{"formula": "Au boundary self-diffusion along the Σ5 (210)[001] symmetrical tilt GB in fcc Au", "xc": "r2SCAN", "remark": "this method missed its lab check; may depend on the cell's width", "activation energy for Au self-interstitial migration along [001] [eV]": 0.27, "activation energy for Au self-interstitial migration along [1-20] [eV]": 0.22}